Computed values

- tetragonal Sr2NiIr3As4 (P-4m2, tetragonal): r²SCAN unscreened plasma frequency 3.84 eV, rms Fermi velocity ⟨v_F²⟩^(1/2) 4.50 ×10⁵ m/s, ρλ 16.6 ×10⁻¹⁶ Ω m², minimum plasma frequency 2.33 eV, maximum plasma frequency 4.41 eV, ρ0λ along the best axis 12.6 ×10⁻¹⁶ Ω m²
- K2Cr3As3 (Amm2): r²SCAN DOS at EF 0.21 per eV per atom
- monoclinic YSc3Zr2N6 (C2/m, monoclinic): r²SCAN average partial charge on yttrium by Bader partitioning 1.86 e, average partial charge on scandium by Bader partitioning 1.82 e, average partial charge on zirconium by Bader partitioning 2.13 e, average partial charge on nitrogen by Bader partitioning -1.93 e
- trigonal Ra3Ta2VO9 (P-3m1, trigonal): r2SCAN+U hole effective mass in the ab plane 2.1 mₑ, hole mass parallel to the c-axis 44 mₑ